{"compound": "monoclinic Ti₄PAsBiSb", "space_group": "P2/m, #10", "method": "r²SCAN", "average nearest-neighbor distance at the 6-coordinate Ti site [Å]": 2.697}
{"compound": "monoclinic GeTiO₄", "space_group": "P2/c, #13", "method": "r²SCAN", "average nearest-neighbor distance at the 6-coordinate Ti site [Å]": 1.965}